Calculated properties

a-ZnSnO3, reaction Zn-O + H2O → Zn-OH + H-O of one molecule with one Zn-O bond, lowest identified by screening such bonds / rev-vdW-DF2 on r²SCAN+rVV10 geometries (remark: the same calculation in r2SCAN+rVV10 missed its lab check on reaction energies; a learned potential made the glass; the search is unsure in glasses with a metal; the attacked bond doesn't fully break) / ΔE_rxn (vs. free molecule + empty glass, negative = favourable) -0.20 eV
loss of one I atom from adsorbed AlClI to the surface, forming AlCl* and I*, on Al-terminated NiAl(100) / optB88-vdW//rev-vdW-DF2 (remark: this method puts whole depositions too far uphill) / surface reaction energy ΔE, each adsorbate in its own cell -0.64 eV